Cu3Al in P3m1, (11-20) surface, 4.0 Å film by GGA-PBEsol → surface energy γ 1.66 J/m2
ordered TaW0.5Mo0.5 in #123, (110) surface plane, d_slab = 6.8 Å by WC (remark: doubtful: it includes the strain energy of another functional's geometry) → surface energy γ 3.31 J/m2
TaNb6Mo2 in C2/m, (100) surface, 9.7 Å film by r²SCAN → surface energy γ 2.94 J/m2
YNiGa in #62, (010) surface plane, d_slab = 8.5 Å by HSE12 (remark: doubtful: it includes the strain energy of another functional's geometry) → surface energy γ 1.39 J/m2